Computed values

crystal  symmetry  theory  remark  result
cesium monosilicide  P-43n  r2SCAN + spin-orbit coupling  -  r2SCAN band gap with spin-orbit coupling 1.89 eV
Pt2PdSi  Cmcm  r²SCAN  metallic, and in good metals electrons carry most of the heat  ratio of bulk to shear moduli (K/G) 5.29; speed of longitudinal sound waves 4.31 km s⁻¹; shear sound velocity 1.68 km s⁻¹; mean sound speed 1.90 km s⁻¹; Debye temperature 231 K; theoretical minimum κL 0.71 W m-1 K-1